DFT results

* beta-InSe, sheet, 3L: PET-OMat-S+D3(BJ) (machine-learned potential) energy of cleavage 0.31 J/m²
* Co, (111) film, ~8 Å thick: DFT (PBE) DOS within ~0.2 eV of E_F 0.818 states/eV per atom, spin polarization near the Fermi level -63.64 %, largest atomic spin magnetic moment 1.742 μ_B
* Hf2GeSi3 [C2, monoclinic], (100) facet, film 8.8 angstroms in thickness: DFT (PBE) (remark: doubtful: it includes the strain energy of another functional's geometry) surface energy per unit area 1.66 J/m²
* CaBaF4 [R-3m, rhombohedral], (11-20) facet, film 6.2 angstroms in thickness: optB88-vdW (remark: doubtful: it includes the strain energy of another functional's geometry) surface energy per unit area 0.61 J/m²